Simulation summary

1. HfZrO<sub>4</sub> in P2<sub>1</sub>, #4, Cr<sub>Zr</sub> defect, an ordered alloy: DFT-r2SCAN (remark: this charge state isn't settled) Bader charge of the Cr atom in charge state +2 2.28 e, Bader charge of the Cr atom in charge state +1 2.18 e, Bader charge of the Cr atom in charge state 0 2.07 e, Bader charge of the Cr atom in charge state -1 1.88 e, Bader charge of the Cr atom in charge state -2 1.51 e, Bader charge of the Cr atom in charge state -4 0.99 e
2. bare Cr2O3(01-12), top Cr atom (originally bonded to 5 O) carrying 1 HCOO (the surface has 1 H on its O atoms), 1.32 nm² cell: r2SCAN+rVV10 Bader net atomic charge (NAC) of Cr 1.86 e, summed ligand Bader charge -0.70 e, Cr atom outward displacement 0.12 angstrom, smallest bond length linking the chromium atom to the surface 1.90 angstrom, number of surface atoms still bonded to the Cr atom 5
3. low quartz (SiO<sub>2</sub>), Cr<sub>i</sub> defect: DFT-r2SCAN Bader charge of the Cr atom in charge state +3 1.91 e, Bader charge of the Cr atom in charge state +2 1.51 e, Bader charge of the Cr atom in charge state +1 0.94 e, Bader charge of the Cr atom in charge state 0 0.93 e, Bader charge of the Cr atom in charge state -2 0.96 e